DFT results

| formula | space group | case | method | result |
|---|---|---|---|---|
| K2Li2ZrSe4 | C2/m | - | r²SCANh | calculated smallest direct gap 1.775 eV |
| WCo8 | I4/mmm | - | GAM | net moment 1.2 μB/atom |
| Co3Ge | Pm-3m | - | r²SCAN | volume 12 Å³/atom |
| NiPt2Fe | P4/mmm | - | AM05 | net moment 1.2 μB/atom |
| AgPbSeF | P4/nmm | - | r²SCAN | volume 20 Å³/atom |
| ordered Ga0.5Al1.5NP | P3m1 | +4.5% biaxial strain parallel to (0001) | GGA-PBEsol | lowest optical phonon at the zone centre (negative if imaginary) 80.83 cm⁻¹ |
| TiRh4Al3 | I4/mmm | - | r²SCAN | energy of formation -1.1 eV/atom |
| BeZnCd2SeTe3 | Amm2 | - | GGA-PBEsol | longitudinal speed of sound in a polycrystal 3.703 km/s; transverse speed of sound in a polycrystal 1.914 km/s; elastic Debye temperature 210.6 K |